Computed values

bare Rh(111), ordered monolayer of the thiol C6H5F9S (R-SH → RS* + ½ H2, R = 1H,1H,2H,2H-perfluorohexyl), 2.68 molecules per nm², 1 per cell by rev-vdW-DF2 => number of gauche bonds in the tails 0 per cell, mean number of bonds to the surface 3 per molecule, mean bond length from the molecule's S to the surface's Rh 2.52 Å